DFT results

Compound, Functional, Nearest-neighbor Al distance at the saddle point of the minimum-barrier hop [angstrom], Height above the topmost atom of the clean surface at the saddle point of the lowest-barrier hop [angstrom], Bader charge at the saddle point for the most favorable hop [e], Absolute Hirshfeld spin moment of the adatom at the saddle point of the easiest hop [μ_B]
a single Ti adatom on Al(111) under 1.5% of biaxial tension, r2SCAN+rVV10, 2.61, 2.01, 0.38, 2.05